Simulation summary

Task: estimate the r2SCAN+rVV10 with HSE06 band edges result for a Sr self-interstitial in tetragonal CaSrSe2 (P4/nmm) (defect formation energy minimized over growth conditions) (remark: further charges may be stable).
Answer: formation energy at the VBM for charge state +2 -1.75 eV and formation energy at the VBM for charge state +1 1.14 eV

Task: estimate the r2SCAN with HSE06 band edges result for a Nb-for-U substitution in rhombohedral UTm6O12 (R-3) (defect formation energy minimized over growth conditions).
Answer: formation energy at the VBM for charge state 0 1.35 eV and formation energy at the VBM for charge state -1 2.29 eV

Q: What does r2SCAN with HSE06 band edges give for a Cl-for-O substitution in monoclinic Hf3O3N2 (Cm) (at (0.81, 0, 0.32) on Wyckoff site 2a, growth optimized to form this defect)?
A: The formation energy at the VBM for charge state +1 is -0.99 eV, the formation energy at the VBM for charge state 0 is 2.48 eV and the formation energy at the VBM for charge state -1 is 6.16 eV.

Q: What does r2SCAN+rVV10 with HSE06 band edges give for Mn on Mg's site in Mg2TeS (P3m1) (site 1b at 1/3 2/3 0.44, in the growth that favours it most)?
A: The formation energy at the VBM for charge state +2 is 0.56 eV, the formation energy at the VBM for charge state +1 is -0.15 eV and the formation energy at the VBM for charge state 0 is 0.05 eV.

Q: What does r2SCAN with HSE06 band edges give for O on the F site in orthorhombic Mg2SeO3F2 (Pnma) (defect formation energy minimized over growth conditions)?
A: The formation energy at the VBM for charge state +1 is -0.19 eV.

Q: What does r2SCAN with HSE06 band edges give for a Ti-for-Nb substitution in rhombohedral NbLaCa2O6 (R3) (defect formation energy minimized over growth conditions)?
A: The formation energy at the VBM for charge state +2 is 0.21 eV, the formation energy at the VBM for charge state 0 is 1.65 eV and the formation energy at the VBM for charge state -1 is 2.96 eV.

Task: estimate the r2SCAN with HSE06 band edges result for a P-for-Al substitution in α-Al2O3 (defect formation energy minimized over growth conditions) (remark: further charges may be stable).
Answer: formation energy at the VBM for charge state +1 0.48 eV

Q: What does r2SCAN with HSE06 band edges give for Gd on Cu's site in BaCu6Ge2S8 (Pbcm) (site 8e at 0.44 0.59 0.55, in the growth that favours it most) (remark: further charges may be stable)?
A: The formation energy at the VBM for charge state +2 is 0.29 eV.

Task: estimate the r2SCAN+rVV10 with HSE06 band edges result for a vacant F site in orthorhombic NbOF3 (Cmcm) (8g site at (0.22, 0.29, 0.25), under growth conditions most favorable to the defect) (remark: further charges may be stable).
Answer: formation energy at the VBM for charge state 0 0.36 eV

Task: estimate the r2SCAN with HSE06 band edges result for Ge on the Al site in celsian-type Al2BaGe2O8 (8f position, fractional coordinates 0.08, 0.13, 0.53, synthesis conditions most favouring the defect).
Answer: formation energy at the VBM for charge state +1 -3.45 eV, formation energy at the VBM for charge state 0 1.50 eV and formation energy at the VBM for charge state -1 5.99 eV

Task: estimate the r2SCAN with HSE06 band edges result for a Ga self-interstitial in orthorhombic GaMgF5 (C222_1) (defect formation energy minimized over growth conditions) (remark: further charges may be stable).
Answer: formation energy at the VBM for charge state +3 -13.31 eV and formation energy at the VBM for charge state +2 -7.66 eV

Q: What does r2SCAN with HSE06 band edges give for an Ag self-interstitial in monoclinic Ag2CO3 (equilibrated with the crystal's decomposition phases) (remark: further charges may be stable)?
A: The formation energy at the VBM for charge state +1 is 0.80 eV.